First-principles data

r²SCAN run on amorphous InGaZnO4, O atom (bonded to 3 Ga; 3.88 Å from the defect) at an O vacancy (charge +2; the missing O was bonded to 1 In and 2 Zn; nearest metals In at 2.2 Å, Zn at 2.4 Å, Zn at 2.5 Å, Ga at 2.7 Å and Ga at 2.8 Å) (remark: not checked against measurements; a learned potential made the glass; without the cell's charged background, about 0.2 eV higher per unit of positive charge; with the core hole its sign may differ) finished: initial-state O 1s binding-energy shift (relative to its element's mean in the defect-free film) = 0.92 eV, initial-state O 1s binding-energy shift (relative to the same atom without the defect) = 0.02 eV